Simulation summary

Au_3 on β-Mo2N-structured tetragonal W2N(001), bare surface (lowest form found, unreacted with the surface) was studied in GGA-PBEsol (remark: the same calculation in r2SCAN+rVV10 missed its lab check; the surface is metastable, as it has a lower form; the flat form isn't level), where its Eb = [n E_adatom/slab − E_cluster/slab − (n − 1) E_slab]/n equals -0.19 eV, its energy to remove one atom from the cluster as an isolated adatom equals 0.69 eV, its formation energy per atom relative to the bulk metal equals -0.27 eV and its cluster binding energy per atom with respect to atoms in vacuum (> 0 if bound) equals 4.00 eV.
Within GGA-PBEsol, a supported Mo_6 cluster on bare GaN(10-10) (lowest form found, unreacted with the surface) (remark: the same calculation in r2SCAN+rVV10 missed its lab check; a larger cell may hold a lower, longer shape; the program warned about an electronic state; the flat form isn't level) is found to have an Eb = [n E_adatom/slab − E_cluster/slab − (n − 1) E_slab]/n of 1.80 eV, an energy to remove one atom from the cluster as an isolated adatom of 2.53 eV, a formation energy per atom relative to the bulk metal of 1.98 eV and a cluster binding energy per atom with respect to atoms in vacuum (> 0 if bound) of 5.14 eV.
Nb_6 on single-layer WSe2 (lowest form found, unreacted with the surface) was studied in r2SCAN+rVV10 (remark: this method missed its lab check), where its Eb = [n E_adatom/slab − E_cluster/slab − (n − 1) E_slab]/n equals 2.58 eV, its formation energy per atom relative to the bulk metal equals 2.49 eV, its cluster binding energy per atom with respect to atoms in vacuum (> 0 if bound) equals 4.26 eV, its fragmentation energy, N → 4 + 2 atoms, both fragments adsorbed equals 5.25 eV and its fragmentation energy, N → 3 + 3 atoms, both fragments adsorbed equals 5.13 eV.
Within r2SCAN+rVV10, cluster of 6 Fe atoms on W(110) (lowest form found, unreacted with the surface) (remark: this method missed its lab check) is found to have an Eb = [n E_adatom/slab − E_cluster/slab − (n − 1) E_slab]/n of 0.24 eV, an energy to remove one atom from the cluster as an isolated adatom of 0.38 eV, a formation energy per atom relative to the bulk metal of 0.14 eV, a cluster binding energy per atom with respect to atoms in vacuum (> 0 if bound) of 4.75 eV, a fragmentation energy, N → 4 + 2 atoms, both fragments adsorbed of 0.45 eV and a fragmentation energy, N → 3 + 3 atoms, both fragments adsorbed of 0.43 eV.